Relaxed structures from a DFT study of P on Si's site at the threading edge (a-type) dislocation in SiC (P63mc)

They can include metastable forms and reference structures, such as a clean host or a free molecule. Learned potentials proposed many of the starting structures, and made any amorphous part.

The defect in the perfect supercell (C240PSi239, charge +1), relaxed in r2SCAN:
480
Lattice="15.3883 -15.992 0 15.3883 15.992 0 0 0 10.0766" pbc="T T T"
Si 13.859 -13.313 0.006
Si 16.918 -13.313 0.006
Si 15.389 -10.652 0
Si 13.849 -7.993 -0.001
Si 16.928 -7.993 -0.001
Si 9.235 -5.332 -0.001
Si 12.311 -5.33 -0.001
Si 15.388 -5.329 -0.001
Si 18.466 -5.33 -0.001
Si 21.542 -5.332 -0.001
Si 4.624 -2.67 -0.001
Si 10.773 -2.665 -0.001
Si 13.85 -2.665 -0.001
Si 16.927 -2.665 -0.001
Si 20.004 -2.665 -0.001
Si 23.08 -2.667 -0.001
Si 26.153 -2.67 0
Si 3.084 -0.015 0.007
Si 12.31 0 -0.001
Si 15.388 0 -0.001
Si 18.466 0 -0.001
Si 21.545 0 -0.001
Si 27.693 -0.015 0.006
Si 4.617 2.666 -0.001
Si 10.772 2.665 -0.001
Si 13.85 2.665 -0.001
Si 16.927 2.665 -0.001
Si 20.005 2.665 -0.001
Si 26.16 2.666 -0.001
Si 12.311 5.33 -0.001
Si 15.388 5.33 -0.001
Si 18.466 5.33 -0.001
Si 21.543 5.331 -0.001
Si 15.389 10.661 -0.001
Si 13.834 13.328 0.006
Si 16.943 13.328 0.006
C 0 0 1.822
C 13.849 -13.326 1.886
C 16.928 -13.326 1.886
C 12.311 -10.663 1.887
C 15.388 -10.661 1.888
C 18.466 -10.663 1.887
C 7.694 -7.996 1.887
C 10.772 -7.997 1.887
C 13.849 -7.996 1.888
C 16.927 -7.996 1.888
C 20.005 -7.997 1.887
C 6.155 -5.331 1.887
C 9.233 -5.331 1.888
C 12.31 -5.331 1.888
C 15.388 -5.331 1.888
C 18.466 -5.331 1.888
C 21.544 -5.331 1.888
C 24.622 -5.331 1.887
C 4.616 -2.665 1.888
C 7.694 -2.665 1.887
C 10.771 -2.666 1.888
C 13.849 -2.666 1.888
C 16.927 -2.666 1.888
C 20.006 -2.666 1.888
C 23.083 -2.665 1.888
C 26.161 -2.665 1.888
C 3.078 0.001 1.886
C 6.154 0.001 1.887
C 9.232 0 1.887
C 12.31 0 1.888
C 15.388 0 1.888
C 18.467 0 1.888
C 21.545 0 1.888
C 24.623 0.001 1.887
C 27.699 0.001 1.886
C 4.616 2.665 1.887
C 7.694 2.666 1.887
C 10.772 2.665 1.888
C 13.849 2.665 1.888
C 16.927 2.665 1.888
C 20.005 2.665 1.888
C 23.083 2.666 1.887
C 26.161 2.665 1.887
C 6.155 5.33 1.887
C 9.233 5.331 1.887
C 12.311 5.331 1.888
C 15.388 5.331 1.888
C 18.466 5.331 1.888
C 21.544 5.331 1.888
C 24.622 5.33 1.887
C 7.695 7.996 1.887
C 10.773 7.997 1.887
C 13.85 7.996 1.887
C 16.927 7.996 1.887
C 20.004 7.997 1.887
C 12.313 10.663 1.887
C 15.389 10.662 1.887
C 18.465 10.663 1.887
C 13.85 13.326 1.886
C 16.927 13.326 1.886
Si 15.388 -14.196 2.509
Si 13.848 -11.542 2.52
Si 16.929 -11.542 2.521
Si 9.232 -8.884 2.519
Si 12.31 -8.882 2.518
Si 15.388 -8.88 2.519
Si 18.467 -8.882 2.518
Si 21.544 -8.884 2.519
Si 7.695 -6.22 2.519
Si 10.772 -6.219 2.519
Si 13.85 -6.217 2.519
Si 16.927 -6.217 2.519
Si 20.005 -6.219 2.519
Si 23.082 -6.22 2.519
Si 6.159 -3.556 2.519
Si 9.235 -3.554 2.519
Si 12.311 -3.553 2.519
Si 15.388 -3.553 2.519
Si 18.466 -3.553 2.519
Si 21.542 -3.554 2.519
Si 24.618 -3.556 2.519
Si 1.555 -0.898 2.509
Si 4.624 -0.891 2.52
Si 7.697 -0.889 2.518
Si 10.773 -0.889 2.519
Si 13.85 -0.889 2.519
Si 16.927 -0.889 2.519
Si 20.004 -0.889 2.519
Si 23.081 -0.889 2.518
Si 26.154 -0.891 2.52
Si 29.222 -0.897 2.508
Si 3.083 1.78 2.519
Si 6.159 1.778 2.519
Si 9.235 1.777 2.519
Si 12.311 1.776 2.519
Si 15.388 1.776 2.519
Si 18.466 1.776 2.519
Si 21.542 1.777 2.519
Si 24.618 1.778 2.519
Si 27.694 1.78 2.519
Si 4.619 4.445 2.519
Si 7.696 4.443 2.519
Si 10.773 4.442 2.519
Si 13.85 4.441 2.519
Si 16.927 4.441 2.519
Si 20.004 4.442 2.519
Si 23.081 4.443 2.519
Si 26.158 4.445 2.519
Si 9.234 7.107 2.519
Si 12.311 7.106 2.519
Si 15.389 7.105 2.519
Si 18.466 7.106 2.519
Si 21.544 7.107 2.519
Si 10.771 9.771 2.518
Si 13.849 9.77 2.519
Si 16.928 9.77 2.519
Si 20.006 9.771 2.518
Si 12.305 12.434 2.52
Si 15.389 12.432 2.519
Si 18.472 12.434 2.52
C 15.388 -14.222 4.399
C 13.85 -11.552 4.414
C 16.927 -11.552 4.414
C 9.233 -8.885 4.413
C 12.311 -8.886 4.413
C 15.388 -8.885 4.413
C 18.466 -8.886 4.413
C 21.544 -8.885 4.413
C 7.694 -6.219 4.413
C 10.772 -6.22 4.413
C 13.85 -6.22 4.414
C 16.927 -6.22 4.414
C 20.005 -6.22 4.413
C 23.083 -6.219 4.413
C 6.154 -3.553 4.413
C 9.232 -3.554 4.413
C 12.31 -3.554 4.414
C 15.389 -3.554 4.414
C 18.466 -3.554 4.414
C 21.544 -3.554 4.413
C 24.622 -3.553 4.413
C 1.533 -0.885 4.398
C 4.614 -0.888 4.414
C 7.693 -0.888 4.413
C 10.771 -0.889 4.413
C 13.849 -0.889 4.414
C 16.928 -0.889 4.414
C 20.006 -0.889 4.414
C 23.084 -0.888 4.413
C 26.163 -0.888 4.414
C 29.244 -0.885 4.398
C 3.078 1.777 4.412
C 6.155 1.777 4.413
C 9.233 1.777 4.413
C 12.311 1.777 4.414
C 15.389 1.777 4.414
C 18.466 1.777 4.414
C 21.544 1.777 4.413
C 24.621 1.777 4.413
C 27.698 1.777 4.411
C 4.617 4.442 4.413
C 7.695 4.442 4.413
C 10.772 4.442 4.413
C 13.85 4.442 4.413
C 16.927 4.442 4.413
C 20.005 4.442 4.413
C 23.082 4.442 4.413
C 26.16 4.442 4.413
C 9.234 7.108 4.413
C 12.311 7.108 4.413
C 15.389 7.107 4.413
C 18.466 7.108 4.413
C 21.543 7.108 4.413
C 10.773 9.774 4.413
C 13.85 9.773 4.413
C 16.927 9.773 4.413
C 20.004 9.774 4.413
C 12.313 12.44 4.414
C 15.389 12.438 4.411
C 18.464 12.44 4.414
Si 13.847 -13.326 5.031
Si 16.93 -13.326 5.031
Si 12.308 -10.66 5.037
Si 15.388 -10.659 5.037
Si 18.468 -10.66 5.037
Si 7.693 -7.996 5.037
Si 10.771 -7.995 5.037
Si 13.849 -7.994 5.037
Si 16.928 -7.995 5.037
Si 20.006 -7.996 5.037
Si 6.156 -5.332 5.037
Si 9.233 -5.331 5.037
Si 12.311 -5.33 5.037
Si 15.389 -5.33 5.038
Si 18.466 -5.33 5.037
Si 21.544 -5.331 5.037
Si 24.621 -5.332 5.037
Si 4.619 -2.667 5.037
Si 7.696 -2.666 5.037
Si 10.773 -2.665 5.037
Si 13.85 -2.665 5.038
Si 16.927 -2.665 5.038
Si 20.005 -2.665 5.037
Si 23.081 -2.666 5.037
Si 26.158 -2.667 5.037
Si 0 0 5.021
Si 3.079 0.002 5.032
Si 6.158 0.001 5.037
Si 9.234 0 5.037
Si 12.311 0 5.037
Si 15.389 0 5.038
Si 18.466 0 5.038
Si 21.543 0 5.037
Si 24.619 0.001 5.037
Si 27.698 0.003 5.031
Si 4.621 2.668 5.035
Si 7.697 2.666 5.037
Si 10.773 2.665 5.037
Si 13.85 2.665 5.038
Si 16.927 2.665 5.038
Si 20.004 2.665 5.037
Si 23.08 2.666 5.037
Si 26.155 2.668 5.035
Si 6.158 5.332 5.037
Si 9.235 5.331 5.037
Si 12.312 5.329 5.037
Si 15.389 5.329 5.037
Si 18.465 5.33 5.037
Si 21.542 5.331 5.037
Si 24.619 5.332 5.037
Si 7.695 7.996 5.037
Si 10.773 7.995 5.037
Si 13.85 7.993 5.037
Si 16.927 7.993 5.037
Si 20.004 7.995 5.037
Si 12.311 10.659 5.037
Si 15.389 10.656 5.035
Si 18.466 10.659 5.037
Si 13.851 13.324 5.031
Si 16.926 13.324 5.031
C 13.853 -13.332 6.927
C 16.924 -13.332 6.927
C 12.312 -10.664 6.926
C 15.388 -10.663 6.926
C 18.465 -10.664 6.926
C 7.694 -7.996 6.926
C 10.773 -7.997 6.926
C 13.85 -7.997 6.926
C 16.927 -7.997 6.926
C 20.005 -7.997 6.926
C 6.155 -5.33 6.926
C 9.233 -5.331 6.926
C 12.311 -5.331 6.926
C 15.389 -5.331 6.926
C 18.466 -5.331 6.926
C 21.544 -5.331 6.926
C 24.622 -5.33 6.926
C 4.616 -2.665 6.926
C 7.693 -2.665 6.926
C 10.771 -2.666 6.926
C 13.85 -2.666 6.926
C 16.927 -2.666 6.926
C 20.006 -2.666 6.926
C 23.084 -2.665 6.926
C 26.162 -2.665 6.926
C 0 0 6.911
C 3.071 0 6.927
C 6.152 0 6.926
C 9.232 0 6.926
C 12.31 0 6.926
C 15.389 0 6.926
C 18.467 0 6.926
C 21.546 0 6.926
C 24.624 0 6.926
C 27.706 0 6.927
C 4.615 2.665 6.924
C 7.694 2.665 6.926
C 10.771 2.665 6.926
C 13.85 2.665 6.926
C 16.927 2.665 6.926
C 20.005 2.665 6.926
C 23.083 2.665 6.926
C 26.162 2.665 6.924
C 6.155 5.33 6.926
C 9.233 5.331 6.926
C 12.311 5.331 6.926
C 15.389 5.331 6.926
C 18.466 5.331 6.926
C 21.544 5.331 6.926
C 24.622 5.33 6.926
C 7.695 7.996 6.926
C 10.773 7.997 6.926
C 13.85 7.997 6.926
C 16.927 7.997 6.926
C 20.004 7.997 6.926
C 12.313 10.664 6.926
C 15.389 10.663 6.924
C 18.465 10.664 6.926
C 13.853 13.332 6.927
C 16.924 13.332 6.927
Si 1.531 0.884 7.537
Si 29.245 0.884 7.537
Si 15.389 14.224 7.537
Si 12.309 -12.438 7.552
Si 15.388 -12.433 7.553
Si 18.468 -12.439 7.553
Si 10.771 -9.773 7.556
Si 13.849 -9.771 7.556
Si 16.928 -9.771 7.556
Si 20.006 -9.773 7.556
Si 9.233 -7.108 7.557
Si 12.31 -7.107 7.557
Si 15.389 -7.106 7.557
Si 18.466 -7.107 7.557
Si 21.544 -7.108 7.557
Si 4.618 -4.444 7.556
Si 7.695 -4.443 7.557
Si 10.772 -4.442 7.557
Si 13.85 -4.442 7.557
Si 16.927 -4.442 7.557
Si 20.005 -4.442 7.557
Si 23.082 -4.443 7.557
Si 26.159 -4.444 7.556
Si 3.082 -1.779 7.553
Si 6.158 -1.777 7.556
Si 9.234 -1.777 7.557
Si 12.311 -1.777 7.557
Si 15.389 -1.777 7.558
Si 18.466 -1.777 7.558
Si 21.543 -1.777 7.557
Si 24.619 -1.777 7.556
Si 27.695 -1.779 7.554
Si 4.617 0.89 7.553
Si 7.695 0.889 7.556
Si 10.772 0.888 7.557
Si 13.85 0.888 7.558
Si 16.927 0.888 7.558
Si 20.005 0.888 7.557
Si 23.082 0.889 7.556
Si 26.16 0.89 7.553
Si 6.158 3.555 7.556
Si 9.235 3.554 7.557
Si 12.311 3.553 7.557
Si 15.388 3.553 7.557
Si 18.466 3.553 7.557
Si 21.542 3.554 7.557
Si 24.619 3.555 7.556
Si 7.695 6.219 7.557
Si 10.773 6.219 7.557
Si 13.85 6.218 7.557
Si 16.927 6.218 7.557
Si 20.004 6.219 7.557
Si 23.082 6.219 7.557
Si 9.233 8.884 7.557
Si 12.312 8.883 7.556
Si 15.389 8.882 7.556
Si 18.465 8.883 7.556
Si 21.544 8.884 7.557
Si 13.851 11.548 7.553
Si 16.926 11.548 7.552
C 12.319 -12.453 9.448
C 18.458 -12.453 9.449
C 4.6 0.888 9.449
C 26.177 0.888 9.449
C 13.858 11.564 9.449
C 16.919 11.564 9.449
C 15.388 -12.437 9.45
C 10.775 -9.778 9.451
C 13.85 -9.774 9.451
C 16.927 -9.774 9.451
C 20.002 -9.778 9.451
C 9.234 -7.109 9.452
C 12.311 -7.108 9.452
C 15.389 -7.108 9.452
C 18.466 -7.108 9.452
C 21.543 -7.11 9.451
C 4.616 -4.442 9.451
C 7.694 -4.443 9.451
C 10.772 -4.443 9.452
C 13.849 -4.443 9.452
C 16.927 -4.443 9.452
C 20.005 -4.443 9.452
C 23.083 -4.443 9.451
C 26.161 -4.442 9.451
C 3.079 -1.778 9.45
C 6.154 -1.777 9.451
C 9.232 -1.777 9.452
C 12.31 -1.777 9.452
C 15.388 -1.777 9.452
C 18.467 -1.777 9.452
C 21.545 -1.777 9.452
C 24.623 -1.777 9.451
C 27.698 -1.778 9.45
C 1.484 0.857 9.469
C 7.688 0.889 9.451
C 10.77 0.888 9.452
C 13.849 0.888 9.452
C 16.928 0.888 9.452
C 20.007 0.888 9.452
C 23.089 0.889 9.451
C 29.293 0.857 9.468
C 6.152 3.552 9.451
C 9.232 3.554 9.451
C 12.31 3.554 9.452
C 15.388 3.554 9.452
C 18.466 3.554 9.452
C 21.545 3.554 9.452
C 24.625 3.552 9.451
C 7.693 6.218 9.451
C 10.773 6.221 9.451
C 13.85 6.221 9.452
C 16.927 6.221 9.452
C 20.004 6.221 9.452
C 23.084 6.218 9.451
C 9.233 8.884 9.451
C 12.314 8.89 9.451
C 15.389 8.889 9.451
C 18.463 8.89 9.451
C 21.544 8.884 9.451
C 15.389 14.278 9.469
Si 12.313 -10.662 10.075
Si 18.463 -10.663 10.075
Si 7.695 -7.997 10.075
Si 10.773 -7.997 10.075
Si 20.004 -7.997 10.075
Si 6.158 -5.332 10.075
Si 24.619 -5.333 10.075
Si 7.697 -2.666 10.075
P 0 0 10.074
Si 6.153 -0.002 10.075
Si 9.232 0 10.075
Si 24.624 -0.002 10.075
Si 7.695 2.666 10.075
Si 23.082 2.666 10.075
Si 6.156 5.33 10.075
Si 9.234 5.331 10.075
Si 24.621 5.33 10.075
Si 7.694 7.995 10.075
Si 10.772 7.997 10.075
Si 13.85 7.996 10.075
Si 16.927 7.996 10.075
Si 20.005 7.997 10.075
Si 12.311 10.664 10.075
Si 18.466 10.664 10.075

The defect in the perfect supercell (C240PSi239, charge +1), relaxed in r2SCAN:
480
Lattice="15.3883 -15.992 0 15.3883 15.992 0 0 0 10.0766" pbc="T T T"
Si 13.842 -13.322 0.002
Si 15.387 -10.654 0
Si 18.467 -10.654 0
Si 13.849 -7.994 -0.001
Si 16.927 -7.993 -0.001
Si 20.005 -7.994 -0.001
Si 9.234 -5.331 -0.001
Si 12.311 -5.33 -0.001
Si 15.388 -5.329 -0.001
Si 18.466 -5.329 -0.001
Si 21.543 -5.33 -0.001
Si 24.62 -5.331 -0.001
Si 4.622 -2.67 0
Si 7.697 -2.667 -0.001
Si 10.773 -2.666 -0.001
Si 13.85 -2.665 -0.001
Si 16.927 -2.665 -0.001
Si 20.004 -2.665 -0.001
Si 23.081 -2.666 -0.001
Si 26.157 -2.667 -0.001
Si 6.162 -0.002 0
Si 12.312 0 -0.001
Si 15.389 0 -0.001
Si 18.466 0 -0.001
Si 21.543 0 -0.001
Si 27.692 -0.002 0
Si 4.623 2.669 0.002
Si 13.85 2.665 -0.001
Si 16.927 2.665 -0.001
Si 20.004 2.665 -0.001
Si 13.844 13.322 0
Si 16.927 13.319 0.002
C 13.848 -13.326 1.887
C 16.927 -13.335 1.872
C 12.31 -10.661 1.887
C 15.389 -10.664 1.888
C 18.465 -10.664 1.888
C 7.693 -7.995 1.887
C 10.771 -7.996 1.887
C 13.85 -7.997 1.888
C 16.927 -7.997 1.888
C 20.004 -7.997 1.888
C 6.154 -5.329 1.887
C 9.232 -5.33 1.888
C 12.31 -5.331 1.888
C 15.388 -5.332 1.888
C 18.466 -5.332 1.888
C 21.544 -5.331 1.888
C 24.622 -5.33 1.888
C 4.614 -2.663 1.888
C 7.693 -2.665 1.888
C 10.771 -2.666 1.888
C 13.849 -2.666 1.888
C 16.927 -2.666 1.888
C 20.005 -2.666 1.888
C 23.083 -2.666 1.888
C 26.161 -2.665 1.888
C 0.007 0.004 1.872
C 3.07 0.005 1.872
C 6.153 0.001 1.888
C 9.232 0 1.888
C 12.31 0 1.888
C 15.388 0 1.888
C 18.466 0 1.888
C 21.544 0 1.888
C 24.623 0 1.888
C 27.701 0.001 1.888
C 4.618 2.666 1.887
C 7.695 2.666 1.887
C 10.772 2.665 1.887
C 13.849 2.665 1.888
C 16.927 2.665 1.888
C 20.005 2.665 1.888
C 23.082 2.665 1.887
C 26.16 2.666 1.887
C 6.156 5.331 1.887
C 9.234 5.331 1.887
C 12.311 5.331 1.887
C 15.388 5.33 1.887
C 18.466 5.33 1.887
C 21.543 5.331 1.887
C 24.62 5.331 1.887
C 7.695 7.996 1.887
C 10.773 7.997 1.887
C 13.85 7.996 1.887
C 16.927 7.996 1.887
C 20.004 7.996 1.887
C 12.312 10.663 1.887
C 15.388 10.661 1.887
C 18.466 10.661 1.887
C 13.851 13.329 1.888
C 16.927 13.325 1.887
Si 15.384 -14.213 2.506
Si 16.927 -11.55 2.513
Si 13.846 -11.546 2.518
Si 9.232 -8.884 2.519
Si 12.309 -8.882 2.518
Si 15.388 -8.882 2.519
Si 18.466 -8.882 2.519
Si 21.545 -8.882 2.518
Si 7.694 -6.219 2.519
Si 10.772 -6.218 2.519
Si 13.85 -6.218 2.519
Si 16.927 -6.218 2.519
Si 20.005 -6.218 2.519
Si 23.083 -6.218 2.519
Si 6.157 -3.555 2.519
Si 9.234 -3.554 2.519
Si 12.311 -3.554 2.519
Si 15.388 -3.553 2.519
Si 18.466 -3.553 2.519
Si 21.543 -3.554 2.519
Si 24.62 -3.554 2.519
Si 1.539 -0.893 2.506
Si 4.616 -0.888 2.513
Si 7.696 -0.889 2.519
Si 10.773 -0.889 2.519
Si 13.85 -0.889 2.519
Si 16.927 -0.889 2.519
Si 20.004 -0.889 2.519
Si 23.081 -0.889 2.519
Si 26.158 -0.889 2.519
Si 29.238 -0.888 2.513
Si 3.081 1.779 2.506
Si 6.16 1.778 2.517
Si 9.236 1.777 2.518
Si 12.312 1.777 2.519
Si 15.389 1.776 2.519
Si 18.466 1.776 2.519
Si 21.542 1.776 2.519
Si 24.618 1.777 2.518
Si 27.694 1.778 2.518
Si 4.62 4.446 2.518
Si 7.697 4.444 2.518
Si 10.773 4.442 2.518
Si 13.85 4.441 2.519
Si 16.927 4.441 2.519
Si 20.004 4.441 2.519
Si 23.081 4.442 2.519
Si 26.157 4.444 2.518
Si 9.234 7.108 2.518
Si 12.311 7.107 2.518
Si 15.388 7.106 2.518
Si 18.466 7.106 2.518
Si 21.543 7.107 2.518
Si 10.772 9.773 2.519
Si 13.849 9.77 2.518
Si 16.927 9.77 2.518
Si 20.006 9.771 2.518
Si 12.309 12.437 2.519
Si 15.387 12.433 2.517
Si 18.467 12.433 2.517
C 15.388 -14.215 4.405
C 13.848 -11.55 4.412
C 16.927 -11.561 4.418
C 9.232 -8.884 4.413
C 12.31 -8.884 4.413
C 15.389 -8.889 4.414
C 18.465 -8.889 4.414
C 21.544 -8.885 4.413
C 7.692 -6.217 4.413
C 10.771 -6.219 4.413
C 13.85 -6.221 4.414
C 16.927 -6.221 4.414
C 20.005 -6.221 4.414
C 23.083 -6.219 4.413
C 6.152 -3.551 4.414
C 9.231 -3.553 4.414
C 12.31 -3.554 4.414
C 15.388 -3.555 4.414
C 18.466 -3.555 4.414
C 21.544 -3.554 4.414
C 24.623 -3.553 4.414
C 1.539 -0.889 4.405
C 4.606 -0.882 4.418
C 7.69 -0.887 4.414
C 10.77 -0.889 4.413
C 13.849 -0.889 4.414
C 16.927 -0.889 4.414
C 20.006 -0.889 4.414
C 23.084 -0.889 4.414
C 26.165 -0.887 4.414
C 29.248 -0.882 4.418
C 3.078 1.777 4.405
C 6.155 1.778 4.412
C 9.232 1.777 4.413
C 12.31 1.777 4.413
C 15.388 1.776 4.413
C 18.466 1.776 4.413
C 21.544 1.777 4.413
C 24.622 1.777 4.413
C 27.699 1.778 4.412
C 4.617 4.442 4.412
C 7.695 4.443 4.413
C 10.772 4.442 4.413
C 13.849 4.442 4.413
C 16.927 4.442 4.413
C 20.005 4.442 4.413
C 23.082 4.442 4.413
C 26.159 4.443 4.413
C 9.234 7.108 4.413
C 12.311 7.108 4.413
C 15.388 7.107 4.413
C 18.466 7.107 4.413
C 21.543 7.108 4.413
C 10.773 9.775 4.413
C 13.85 9.773 4.413
C 16.927 9.773 4.413
C 20.004 9.773 4.413
C 12.314 12.441 4.414
C 15.389 12.438 4.412
C 18.465 12.438 4.412
Si 13.843 -13.323 5.03
Si 16.927 -13.337 5.016
Si 12.307 -10.659 5.036
Si 15.386 -10.663 5.034
Si 18.468 -10.663 5.034
Si 7.693 -7.995 5.037
Si 10.77 -7.995 5.037
Si 13.849 -7.996 5.037
Si 16.927 -7.996 5.037
Si 20.006 -7.996 5.037
Si 6.154 -5.331 5.036
Si 9.232 -5.33 5.037
Si 12.31 -5.331 5.037
Si 15.388 -5.331 5.037
Si 18.466 -5.331 5.037
Si 21.544 -5.331 5.037
Si 24.622 -5.33 5.037
Si 4.614 -2.666 5.034
Si 7.694 -2.665 5.037
Si 10.772 -2.665 5.037
Si 13.85 -2.665 5.037
Si 16.927 -2.665 5.038
Si 20.005 -2.665 5.037
Si 23.082 -2.665 5.037
Si 26.16 -2.665 5.037
Si 0.009 0.006 5.015
Si 3.068 0.006 5.016
Si 6.155 0.003 5.034
Si 9.233 0.001 5.037
Si 12.311 0 5.037
Si 15.388 0 5.037
Si 18.466 0 5.037
Si 21.543 0 5.037
Si 24.621 0.001 5.037
Si 27.699 0.003 5.034
Si 4.623 2.669 5.03
Si 7.698 2.667 5.036
Si 10.774 2.666 5.037
Si 13.85 2.665 5.037
Si 16.927 2.664 5.037
Si 20.004 2.665 5.037
Si 23.08 2.666 5.037
Si 26.156 2.667 5.036
Si 6.159 5.333 5.036
Si 9.236 5.332 5.037
Si 12.312 5.33 5.037
Si 15.389 5.329 5.037
Si 18.466 5.329 5.037
Si 21.542 5.33 5.037
Si 24.618 5.332 5.037
Si 7.696 7.997 5.037
Si 10.773 7.997 5.037
Si 13.85 7.994 5.037
Si 16.927 7.993 5.037
Si 20.004 7.994 5.037
Si 12.312 10.661 5.036
Si 15.388 10.657 5.036
Si 18.466 10.657 5.036
Si 13.852 13.326 5.034
Si 16.927 13.32 5.03
C 16.927 -13.387 6.941
C 13.848 -13.326 6.922
C 12.311 -10.662 6.925
C 15.396 -10.676 6.924
C 18.458 -10.676 6.924
C 7.693 -7.994 6.926
C 10.772 -7.996 6.926
C 13.852 -8.001 6.926
C 16.927 -8.001 6.926
C 20.002 -8.001 6.926
C 6.152 -5.325 6.925
C 9.232 -5.33 6.926
C 12.311 -5.332 6.926
C 15.388 -5.333 6.926
C 18.466 -5.333 6.926
C 21.543 -5.332 6.926
C 24.622 -5.33 6.926
C 4.608 -2.651 6.924
C 7.69 -2.663 6.926
C 10.77 -2.666 6.926
C 13.849 -2.666 6.926
C 16.927 -2.666 6.926
C 20.005 -2.666 6.926
C 23.084 -2.666 6.926
C 26.164 -2.663 6.926
C 0.053 0.031 6.94
C 3.025 0.031 6.94
C 6.139 0.001 6.924
C 9.227 0 6.926
C 12.308 -0.001 6.926
C 15.388 -0.001 6.926
C 18.466 -0.001 6.926
C 21.546 -0.001 6.926
C 24.627 0 6.926
C 27.715 0.001 6.924
C 4.617 2.666 6.922
C 7.693 2.665 6.925
C 10.771 2.665 6.926
C 13.849 2.665 6.926
C 16.927 2.665 6.926
C 20.005 2.665 6.926
C 23.083 2.665 6.926
C 26.161 2.665 6.925
C 6.155 5.33 6.925
C 9.233 5.331 6.926
C 12.31 5.331 6.926
C 15.388 5.331 6.926
C 18.466 5.331 6.926
C 21.544 5.331 6.926
C 24.621 5.331 6.926
C 7.694 7.996 6.926
C 10.773 7.998 6.926
C 13.85 7.997 6.926
C 16.927 7.996 6.926
C 20.005 7.997 6.926
C 12.314 10.667 6.925
C 15.388 10.662 6.925
C 18.466 10.662 6.925
C 13.858 13.341 6.924
C 16.927 13.326 6.922
P 1.539 0.889 7.548
Si 12.303 -12.434 7.556
Si 15.371 -12.441 7.564
Si 18.483 -12.441 7.564
Si 10.769 -9.771 7.557
Si 13.849 -9.775 7.557
Si 16.927 -9.773 7.558
Si 20.005 -9.775 7.557
Si 9.232 -7.107 7.557
Si 12.311 -7.109 7.557
Si 15.389 -7.107 7.558
Si 18.466 -7.107 7.558
Si 21.544 -7.109 7.557
Si 4.614 -4.441 7.557
Si 7.694 -4.442 7.557
Si 10.772 -4.443 7.557
Si 13.85 -4.442 7.557
Si 16.927 -4.442 7.558
Si 20.005 -4.442 7.557
Si 23.082 -4.443 7.557
Si 26.16 -4.442 7.557
Si 3.067 -1.79 7.564
Si 6.155 -1.777 7.558
Si 9.233 -1.777 7.557
Si 12.311 -1.777 7.557
Si 15.388 -1.777 7.557
Si 18.466 -1.777 7.557
Si 21.543 -1.777 7.557
Si 24.621 -1.777 7.557
Si 27.699 -1.777 7.558
Si 4.623 0.905 7.564
Si 7.693 0.89 7.557
Si 10.771 0.889 7.557
Si 13.849 0.888 7.557
Si 16.927 0.888 7.557
Si 20.005 0.888 7.557
Si 23.083 0.889 7.557
Si 26.162 0.89 7.557
Si 29.231 0.904 7.564
Si 6.163 3.558 7.556
Si 9.236 3.555 7.557
Si 12.312 3.554 7.557
Si 15.389 3.553 7.557
Si 18.466 3.553 7.557
Si 21.543 3.554 7.557
Si 24.618 3.555 7.557
Si 7.697 6.221 7.557
Si 10.774 6.22 7.557
Si 13.85 6.218 7.557
Si 16.927 6.217 7.557
Si 20.004 6.218 7.557
Si 23.081 6.22 7.557
Si 9.234 8.885 7.557
Si 12.312 8.885 7.557
Si 15.388 8.882 7.557
Si 18.466 8.882 7.557
Si 21.542 8.885 7.557
Si 16.927 11.541 7.556
Si 13.852 11.551 7.557
Si 15.399 14.202 7.564
C 1.539 0.889 9.384
C 12.31 -12.438 9.45
C 15.386 -12.439 9.45
C 18.468 -12.439 9.45
C 10.772 -9.773 9.451
C 13.85 -9.774 9.451
C 16.927 -9.774 9.452
C 20.004 -9.774 9.451
C 9.233 -7.107 9.451
C 12.311 -7.108 9.451
C 15.388 -7.108 9.452
C 18.466 -7.108 9.452
C 21.543 -7.109 9.451
C 4.615 -4.441 9.451
C 7.693 -4.442 9.451
C 10.772 -4.443 9.452
C 13.849 -4.443 9.452
C 16.927 -4.443 9.452
C 20.005 -4.443 9.452
C 23.082 -4.443 9.452
C 26.161 -4.442 9.451
C 3.076 -1.778 9.45
C 6.154 -1.776 9.452
C 9.232 -1.777 9.452
C 12.31 -1.777 9.452
C 15.388 -1.777 9.452
C 18.466 -1.777 9.452
C 21.544 -1.777 9.452
C 24.622 -1.777 9.452
C 27.7 -1.776 9.452
C 4.617 0.891 9.45
C 7.692 0.889 9.451
C 10.771 0.888 9.451
C 13.849 0.888 9.452
C 16.927 0.888 9.452
C 20.005 0.888 9.452
C 23.083 0.888 9.451
C 26.161 0.889 9.451
C 29.237 0.891 9.45
C 6.155 3.554 9.45
C 9.233 3.554 9.451
C 12.31 3.554 9.451
C 15.388 3.554 9.452
C 18.466 3.554 9.452
C 21.544 3.554 9.451
C 24.621 3.554 9.451
C 7.694 6.219 9.451
C 10.772 6.22 9.451
C 13.85 6.219 9.451
C 16.927 6.219 9.451
C 20.005 6.219 9.451
C 23.082 6.22 9.451
C 9.233 8.885 9.451
C 12.311 8.885 9.451
C 15.388 8.885 9.451
C 18.466 8.885 9.451
C 21.543 8.885 9.451
C 16.927 11.55 9.45
C 13.85 11.551 9.451
C 15.39 14.213 9.45
Si 16.927 -13.308 10.064
Si 12.308 -10.659 10.075
Si 7.694 -7.996 10.075
Si 10.771 -7.995 10.075
Si 6.157 -5.332 10.075
Si 3.093 -0.009 10.064
Si 9.235 -0.001 10.075
Si 24.619 -0.001 10.075
Si 30.761 -0.009 10.064
Si 7.698 2.666 10.075
Si 10.774 2.665 10.075
Si 23.081 2.665 10.075
Si 26.156 2.666 10.075
Si 6.158 5.333 10.075
Si 9.235 5.332 10.075
Si 12.311 5.33 10.075
Si 15.388 5.33 10.075
Si 18.466 5.33 10.075
Si 21.543 5.33 10.075
Si 24.619 5.332 10.075
Si 7.695 7.997 10.075
Si 10.772 7.996 10.075
Si 13.849 7.994 10.075
Si 16.927 7.994 10.075
Si 20.005 7.994 10.075
Si 12.309 10.66 10.075
Si 15.387 10.658 10.075
Si 18.467 10.658 10.075
